DFT results

PET-OMAD-S (machine-learned potential) gives In2GaBSb2As2 [Pmm2] an elastic Debye temperature of 241.6 K. PBEsol predicts that ordered AlP0.5As0.25Sb0.25 [R3m] has an elastic Debye temperature of 397.1 K. PBEsol predicts that TaTiNbAu [P4mm] has an elastic Debye temperature of 275.7 K. PBEsol gives Cs2KOBr [P4/mmm] an elastic Debye temperature of 165.7 K. MACE-MPA-0 (machine-learned potential) predicts that LaSc3Se4O4 [C2] has an elastic Debye temperature of 348.0 K. vdW-DF2 predicts that BaSnTeO6 [P-6c2] has an elastic Debye temperature of 331.5 K. PBEsol gives BaPdPt2O6 [Cmmm] an elastic Debye temperature of 334.5 K. PBEsol gives AgIn2BiI6 [R3] an elastic Debye temperature of 82.92 K. HSE06 predicts that Ti2MoAl5 [Pmmm] has an elastic Debye temperature of 562.2 K. GFN1-xTB (tight binding) gives InGa3Al2P6 [Pmm2] an elastic Debye temperature of 380.7 K. PBEsol gives WPdSi2 [P4/mmm] an elastic Debye temperature of 270.6 K. PBEsol predicts that YLiSe2 [P-3m1] has an elastic Debye temperature of 283.6 K. HSE06 gives HfRhPtZn [I-4m2] an elastic Debye temperature of 313.7 K. PBEsol gives Na2Li2TiO4 [C2/m] an elastic Debye temperature of 621.5 K. PBEsol predicts that Na3InI6 [R-3] has an elastic Debye temperature of 112.0 K. LDA predicts that RbAlPH [P63mc] has an elastic Debye temperature of 373.0 K. AM05 predicts that BaPd2Sn [R-3m] has an elastic Debye temperature of 203.1 K. PET-OMat-S (machine-learned potential) gives RhAl3 [Pm-3n] an elastic Debye temperature of 543.9 K. PET-OMat-S (machine-learned potential) gives Cr2Ru5Ir [I4/mmm] (remark: not the ground state) an elastic Debye temperature of 478.1 K. BEEF-vdW predicts that CsKRbIrH6 [F-43m] has an elastic Debye temperature of 203.1 K. PBEsol predicts that ordered In0.25Ga0.75P0.5As0.5 [P-4m2] has an elastic Debye temperature of 338.1 K. PBEsol predicts that Rb2Mg2AsBi [P4mm] has an elastic Debye temperature of 190.2 K. PBEsol predicts that LuGaB2O6 [R-3] has an elastic Debye temperature of 569.2 K. PBEsol gives MgBeZnTe3 [P3m1] an elastic Debye temperature of 223.9 K.